DFT results

AsGa, Ga_As–Te_As pair, charge 0, spin 1/2, about Cs symmetry, nucleus: Ga with 4 As at 2.46 Å, 6.18 Å from the atom with the most spin
functional: HSE
remark: the isotropic part lacks core polarization
smallest-magnitude principal value of the ⁶⁹Ga hyperfine tensor: 35.1 MHz
middle principal value of A(⁶⁹Ga) by magnitude: 36.2 MHz
⁶⁹Ga principal hyperfine coupling constant (largest in magnitude): 57.7 MHz

the reaction Rh(acac)3* → Rh(CH3C(O)CHC(CH2)O)(acac)2* + H* on Rh(211) precovered with 5.6 CO per nm², 1.78 nm² cell, acac: acetylacetonate
functional: rev-vdW-DF2
remark: this method missed its lab check on clean surfaces' barriers; any barrier to entering the layer is left out
apparent activation barrier, referenced to the gas-phase reactant: -2.00 eV

bare 2×2-reconstructed Si(111) containing adatoms and rest atoms, following chlorine adsorption to 3.9 × 10¹⁴ cm⁻², removal of one surface atom as SiCl4(g), surface area of 1.53 nm² per cell
functional: r2SCAN+rVV10
remark: not checked against measurements; an upper bound
E_removal (easiest site found, any ligands from the surface): 4.79 eV

SiH2I2(ads) → SiHI2(ads) + H(ads) on Si-terminated RhSi(011), MnP structure with axes b < a < c, at an Cl precoverage of 8.8 nm⁻², in-plane cell area 1.58 nm²
functional: optB88-vdW//rev-vdW-DF2
remark: not checked against measurements
Δ_rE for separately adsorbed species: -0.85 eV

initially clean Ge(100)-p(2×2) with buckled dimers after adsorption of 6.3 S atoms per nm², surface area of 1.28 nm² per cell
functional: r2SCAN+rVV10
remark: a rebuilt layer, which a real surface needn't reach; from a provisional projection
bond-averaged S-Ge ICOHP for added S atoms with Ge coordination number 2: -5.80 eV
mean S-Ge bond order (ICOBI) for added S bonded to 2 Ge: 0.94

chlorine substituting for oxygen in amorphous indium gallium zinc oxide (In:Ga:Zn = 1:1:2), E_F at the CBM, chemical potentials referenced to ½Cl2 and ½O2
functional: HISS
remark: a learned potential made the glass; not checked against measurements
formation energy standard deviation among defect sites, charge +1: 0.52 eV

P21/c Hf0.25Zr0.75O2 with 6.25% of the cations replaced by Ti, zero external stress, random alloy modelled by one Zr23Hf7Ti2O64 SQS
functional: r2SCAN+rVV10
ρ: 6.715 g/cm3
ω_eff of the polar phonons: 341 cm⁻¹

polar o-HfO2 co-doped on the cation sublattice with Ca (3.12%) and Nb (6.25%), stress-free, one SQS (Hf29Nb2CaO64), homogeneous switching, polar layers become spacers and spacers become polar
functional: r2SCAN+rVV10
average anion displacement relative to the cations: 0.575 Å
path-averaged dynamical charge of the anion: -1.96 e